Calculated properties

At the r2SCAN meta-GGA level, Sc impurity in Ni$_3$Si (trinickel silicide) (No. 221) (chemical-potential range limited by precipitation of the pure elements or by vacancies forming spontaneously, without other compounds as competing phases) (remark: this method missed its lab check; this route is in doubt) shows a Ni-rich equilibrium activation enthalpy of diffusion via V_Ni, with its most stable site as the zero of energy of 3.97 eV and an activation energy for Ni-vacancy-mediated diffusion at equilibrium under Si-rich conditions, referenced to the most stable site of 1.82 eV. At the RPBE on r2SCAN geometries level, dissolved Mg in Ni2Si (Pnma) (rich limits set by the pure elements or spontaneous vacancies, ignoring other compounds) (remark: the same calculation in r2SCAN missed its lab check) shows a Ni-rich equilibrium activation enthalpy of diffusion via V_Ni, with its most stable site as the zero of energy of 3.95 eV and an activation energy for Ni-vacancy-mediated diffusion at equilibrium under Si-rich conditions, referenced to the most stable site of 1.51 eV. According to PBEsol on r2SCAN geometries, Cd impurity in NiAl (nickel monoaluminide) (No. 221) (chemical-potential range limited by precipitation of the pure elements or by vacancies forming spontaneously, without other compounds as competing phases) (remark: the same calculation in r2SCAN missed its lab check; this route is in doubt) has a Ni-rich equilibrium activation enthalpy of diffusion via V_Ni, with its most stable site as the zero of energy of 5.92 eV, an activation energy for Al-vacancy-mediated diffusion at equilibrium under Ni-rich conditions, referenced to the most stable site of 2.77 eV, an activation energy for Ni-vacancy-mediated diffusion at equilibrium under Al-rich conditions, referenced to the most stable site of 2.56 eV and an Al-rich equilibrium activation enthalpy of diffusion via V_Al, with its most stable site as the zero of energy of 3.88 eV.